DFT results

Formula  System  Method  Remark  IAO-derived net atomic charge q(Si) in the ground state [e]
structural model 2 of SiO₂ on (001)-oriented Si  Si atom (bonded to 2 O at 1.61 to 1.62 Å and 2 Si at 2.42 to 2.45 Å; 0.6 Å from the defect's centre; 1.3 Å into the Si from the interface) at a regular Si-Si bond with added Cl (charge -1; 1.1 Å into the Si from the interface) in a stack  DFT-HSE06  one small model of the interface; the passivant doesn't stay bonded at the defect  1.04